Simulation summary

| formula | symmetry | case | functional | remark | result |
|---|---|---|---|---|---|
| Ru2CoNi2Al5(110) surface | P4/mmm | film thickness 8.3 Å | DFT (PBEsol) | - | N(E) within ~0.2 eV of EF 0.560 states/eV per atom; highest spin moment of any atom 0.000 Bohr magnetons |
| AuCuSi(110) surface | F-43m | film thickness 6.1 Å | DFT (r2SCAN) | - | N(E) within ~0.2 eV of EF 0.384 states/eV per atom |
| Co2Ag2Cu | C2/m | (001) surface, 5.5 Å film | DFT (PBEsol) | - | N(E) within ~0.2 eV of EF 1.228 states/eV per atom; spin polarisation of the electronic states near the Fermi level -72.25 %; highest spin moment of any atom 1.783 Bohr magnetons |
| LaYInGa | F-43m | - | optB86b-vdW | - | N(E) within ~0.2 eV of EF 0.557 states/eV per atom; mean Fermi velocity ⟨vF⟩ 4.285 10⁵ m/s |
| YScGe2(010) surface | Pmc2_1 | film thickness 16.7 Å | hybrid DFT (HSE06) | - | N(E) within ~0.2 eV of EF 0.454 states/eV per atom |
| Ag2Cu4Al | R3m | - | mBEEF | - | N(E) within ~0.2 eV of EF 0.290 states/eV per atom |
| Ti2Mn3Si(10-10) surface | P6_3/mmc | film thickness 4.1 Å | PBEsol+SOC | - | N(E) within ~0.2 eV of EF 1.361 states/eV per atom; highest spin moment of any atom 3.132 Bohr magnetons; magnitude of the largest atomic orbital magnetic moment 0.015 Bohr magnetons |
| CaZn2Al2(110) surface | P4/nmm | film thickness 8.3 Å | r2SCAN+D3(BJ) | doubtful | N(E) within ~0.2 eV of EF 0.430 states/eV per atom |
| CaIrP | I41md | - | DFT (r2SCAN) | - | N(E) within ~0.2 eV of EF 0.395 states/eV per atom |
| Y5Bi4Te(110) surface | I4/m | film thickness 13.9 Å | GAM | - | N(E) within ~0.2 eV of EF 0.270 states/eV per atom |
| MgZr | - | (001) film, ~10 Å thick ({100} of the parent cubic lattice) | EV93 | - | N(E) within ~0.2 eV of EF 1.256 states/eV per atom |
| SrCuSn2 | Cmcm | - | hybrid DFT (HSE06) | - | N(E) within ~0.2 eV of EF 0.264 states/eV per atom |